Computed values

When intermetallic LuThAu (Pnma, #62) is calculated with r2SCAN meta-GGA, the formation energy per atom is -0.5 eV atom⁻¹.
We ran r2SCAN meta-GGA on LaGd7Be4O16 (P1) and found that its theoretical density is 7.83 g/cm³, its energy above the convex hull of competing phases is 42 meV per atom and its cohesive energy (E_coh) is 6.78 eV atom⁻¹.
We ran a learned potential, on a structure that the potential relaxed and DFT didn't on Tl3SbS3 (R3m) and found that its volume of the MLFF-optimized structure without DFT optimization is 27.00 Å3/atom, its formation energy from a machine-learning potential on its own relaxed structure without DFT relaxation is -0.300 eV atom⁻¹ and its energy relative to competing phases from a machine-learning potential, on a geometry optimized with the potential but not with DFT is 56 meV per atom.
We ran r2SCAN meta-GGA on potassium lead palladium fluoride (K2PbPdF6) (Fm-3m, #225) and found that its net spin moment is 0.0 μB per atom.
We ran GGA-PBEsol on Ag3Sb (P63/mmc) and found that its formation energy per atom is 0.0 eV atom⁻¹. Measurements on Ag3Sb (phase not stated) find a formation enthalpy of -23 kJ/mol (298 K).
When rubidium potassium cadmium fluoride (Rb2KCdF5) (P4/mmm, #123) is calculated with PBE0, the volume is 20 Å3/atom.
When sodium indium chloride (Na3InCl6) (P-31c, #163) is calculated with HSE06 hybrid DFT, the calculated VBM–CBM gap is 5.4 eV.
When lithium magnesium zirconium oxide (Li2MgZrO4) (I-4m2, #119) is calculated with DD-r2SCANH with spin-orbit coupling, the calculated VBM–CBM gap is 6.0 eV.
When Cs3CuZn2As3 (P-62m) (no spin) is calculated with r2SCAN+rVV10, the theoretical density is 5.14 g/cm³, the cohesive energy (E_coh) is 2.58 eV atom⁻¹ and the density of states at the Fermi energy is 0.205 per eV per atom.
When Zr6AgAu (Pm-3) is calculated with r2SCAN meta-GGA, the volume is 21 Å3/atom.
When nickel indium fluoride (NiInF3) (Pm-3m, #221) (start: HSE06) is calculated with spin-polarised G0W0 from HSE06, the HSE06+G0W0 offset of the lowest empty d level above the conduction band minimum is 0.00 eV.
When calcium tin chloride (CaSn2Cl6) (Amm2, #38) is calculated with r2SCAN+rVV10, the volume is 25 Å3/atom.
When intermetallic EuGa (C2/m, #12) is calculated with GGA-PBE, the net spin moment is 0.0 μB per atom.
When tapiolite-(Mn) (MnTa2O6) is calculated with r2SCAN+U, the smaller of the donor d-orbital contribution to the VBM and the acceptor d-orbital contribution to the CBM is 53 %.
We ran r2SCAN meta-GGA on BaB4O7 (Pmn21) and found that its calculated direct band gap is 7.92 eV.
We ran rev-vdW-DF2 on PdGeI4 (I4/mcm, #140) and found that its volume is 33 Å3/atom.